CuAu-ordered Ga2AsP in P-4m2 by GGA-PBE → D_calc 4.581 g/cc, average nearest-neighbor distance 2.421 Å, As–neighbour distance averaged over the 4 closest atoms 2.465 Å, P–neighbour distance averaged over the 4 closest atoms 2.405 Å
Mo1 O6 Ta3 in No. 146 by r²SCAN → D_calc 10.78 g/cc, average nearest-neighbor distance 2.093 Å, lattice parameter a 4.850 Å, c 16.67 Å, Ta–neighbour distance averaged over the 6 closest atoms 2.117 Å
CdFeCoSb2P6O24 in R3 by GGA-PBE → D_calc 3.758 g/cc, average nearest-neighbor distance 1.615 Å, lattice parameter a 8.464 Å, c 22.23 Å, Fe–neighbour distance averaged over the 6 closest atoms 2.025 Å, Co–neighbour distance averaged over the 6 closest atoms 2.015 Å
YAl4GaN6 in C2 by GGA-PBE → D_calc 4.943 g/cc, average nearest-neighbor distance 2.023 Å, lattice parameter a 5.225 Å, lattice parameter b 9.114 Å, c 5.228 Å, conventional-cell β 108.9 °
ordered Na1.25Li0.75O in No. 215 by GGA-PBE → D_calc 2.217 g/cc, average nearest-neighbor distance 2.278 Å, lattice parameter a 5.309 Å, Li–neighbour distance averaged over the 4 closest atoms 2.278 Å, Na–neighbour distance averaged over the 4 closest atoms 2.312 Å
Al3 Zn1 in No. 194 by GGA-PBEsol → D_calc 3.799 g/cc, average nearest-neighbor distance 2.777 Å, lattice parameter a 5.565 Å, c 4.769 Å, Al–neighbour distance averaged over the 12 closest atoms 2.829 Å, Zn–neighbour distance averaged over the 12 closest atoms 2.828 Å
F6 K1 Rb1 Zn2 in No. 225 by GGA-PBE → D_calc 4.251 g/cc, average nearest-neighbor distance 2.254 Å, lattice parameter a 8.325 Å, K–neighbour distance averaged over the 12 closest atoms 2.943 Å, Rb–neighbour distance averaged over the 12 closest atoms 2.943 Å
Pd3 Pt1 S4 in No. 69 by r²SCAN → D_calc 7.095 g/cc, average nearest-neighbor distance 2.324 Å, lattice parameter a 6.990 Å, lattice parameter b 6.992 Å, c 12.31 Å, Pt–neighbour distance averaged over the 4 closest atoms 2.320 Å